| formula | symmetry | case | method | remark | κ<sub>L</sub> ∥ a (within one 100 nm grain) [W m⁻¹ K⁻¹] | lattice contribution to the thermal conductivity along b within one grain of size 100 nm [W m⁻¹ K⁻¹] | single-grain lattice thermal conductivity κ<sub>l</sub> (c axis, 100 nm grain) [W m⁻¹ K⁻¹] |
|---|---|---|---|---|---|---|---|
| BiMnO(PO<sub>4</sub>) | P2<sub>1</sub>/c, no. 14 | at 300 K | r2SCAN+U | - | 1.3 | 1.3 | 1.5 |
| LaGaIrO<sub>6</sub> | P-31c, no. 163 | at 300 K | r²SCAN | - | 3.0 | 3.0 | 2.5 |
| ScIn(AsO4)2 | I-4m2 | at 300 K | r²SCAN | - | 4.5 | 4.5 | 5.5 |
| Ba<sub>2</sub>Zn<sub>2</sub>SbAsF<sub>2</sub> | P4mm, no. 99 | at 300 K | r²SCAN | These force constants put the top of the spectrum at 286 cm⁻¹, where frozen waves give 309, so the fit is doubtful | 2.6 | 2.6 | 1.4 |
| ZrSi<sub>2</sub>O<sub>6</sub> | C2/c, no. 15 | at 600 K | r²SCAN | - | 2.9 | 3.0 | 5.2 |
| CaNi<sub>3</sub>(P<sub>2</sub>O<sub>7</sub>)<sub>2</sub> | P2<sub>1</sub>/c, no. 14 | at 300 K | r2SCAN+U | - | 2.6 | 2.5 | 2.6 |
| Y<sub>2</sub>Ti<sub>4</sub>O<sub>11</sub> | C2/c, no. 15 | at 600 K | r²SCAN | - | 1.4 | 2.0 | 1.8 |
| CuPtRhS4 | Imma | at 600 K | r²SCAN | - | 4.3 | 5.3 | 4.1 |
| magnesium thioaluminate | R-3m, no. 166 | at 300 K | r2SCAN+rVV10 | - | 15 | 15 | 1.1 |
| CdSnAsP | R3m, no. 160 | at 600 K | r2SCAN+rVV10 | metallic, and in good metals electrons carry most of the heat; the lattice part leaves out scattering by electrons, so may be too high | 2.8 | 2.8 | 1.6 |
| Ba<sub>2</sub>Sb<sub>2</sub>O<sub>7</sub> | Imma, no. 74 | at 300 K | r²SCAN | - | 2.4 | 2.5 | 2.0 |
| Mg<sub>2</sub>CdO<sub>3</sub> | P-3m1, no. 164 | at 600 K | r²SCAN | - | 4.9 | 4.9 | 2.4 |
| Mg<sub>2</sub>GeSiN<sub>4</sub> | Pmn2<sub>1</sub>, no. 31 | at 600 K | r²SCAN | - | 18 | 9.2 | 15 |
| BiPdSbO<sub>6</sub> | P-31c, no. 163 | at 600 K | r²SCAN | - | 3.3 | 3.3 | 2.4 |
| Ba<sub>3</sub>TaAs<sub>3</sub>O | Pnma, no. 62 | at 300 K | r2SCAN+rVV10 | - | 1.9 | 1.6 | 0.85 |
| Cu<sub>3</sub>(OH)<sub>2</sub>F<sub>4</sub> | P2<sub>1</sub>/c, no. 14 | at 300 K | r²SCAN | - | 2.3 | 1.8 | 3.2 |
| RbLa<sub>2</sub>NbO<sub>6</sub> | C2/m, no. 12 | at 300 K | r²SCAN | - | 2.4 | 3.0 | 1.9 |
| CuRhSiS<sub>4</sub> | Imma, no. 74 | at 600 K | r²SCAN | - | 4.2 | 3.8 | 3.8 |
| NaPr<sub>2</sub>(SO<sub>4</sub>)<sub>2</sub>F<sub>3</sub> | C2/c, no. 15 | at 300 K | r²SCAN | - | 1.2 | 1.5 | 1.7 |
| K<sub>2</sub>Cu<sub>2</sub>ThS<sub>4</sub> | C2/m, no. 12 | at 300 K | r²SCAN | - | 1.3 | 1.8 | 0.72 |
| Na<sub>5</sub>MnO<sub>4</sub> | Pmn2<sub>1</sub>, no. 31 | at 300 K | r2SCAN+U | - | 2.0 | 1.6 | 1.6 |
| TiV<sub>3</sub>O<sub>8</sub> | P1, no. 1 | at 300 K | r2SCAN+U | - | 6.4 | 4.9 | 4.8 |
| CZTS | P-42m, no. 111 | at 300 K | r²SCAN | - | 4.5 | 4.5 | 3.8 |
| WMnCa2O6 | R3 | temp. 300 K | r2SCAN+U | - | 3.0 | 3.0 | 2.4 |
| NaGdGeO<sub>4</sub> | Pnma, no. 62 | at 300 K | r²SCAN | - | 2.2 | 3.4 | 2.5 |
| Ba<sub>2</sub>Sr<sub>2</sub>Fe<sub>4</sub>O<sub>11</sub> | Cmmm, no. 65 | at 300 K | r2SCAN+U | metallic, and in good metals electrons carry most of the heat; the lattice part leaves out scattering by electrons, so may be too high | 2.6 | 2.3 | 3.7 |
| clinohedrite (CaZnSiO<sub>4</sub>·H<sub>2</sub>O) | - | at 600 K | r²SCAN | - | 2.2 | 1.8 | 2.3 |
| MgFeTi4O10 | Amm2 | at 600 K | r2SCAN+U | - | 2.9 | 3.7 | 3.1 |
| HgGa<sub>4</sub>As<sub>4</sub>Se | R3m, no. 160 | at 600 K | r2SCAN+rVV10 | - | 2.2 | 2.2 | 0.56 |
| Mg<sub>2</sub>Sn<sub>2</sub>As<sub>3</sub>P | C2, no. 5 | at 300 K | r2SCAN+rVV10 | - | 4.7 | 4.5 | 4.6 |
| K<sub>2</sub>MnU<sub>3</sub>O<sub>11</sub> | R-3c, no. 167 | at 600 K | r2SCAN+U | - | 1.3 | 1.3 | 1.3 |
| ordered Y<sub>2</sub>Te<sub>0.5</sub>Se<sub>2.5</sub> | C2/m, no. 12 | at 300 K | r2SCAN+rVV10 | - | 1.8 | 3.7 | 1.5 |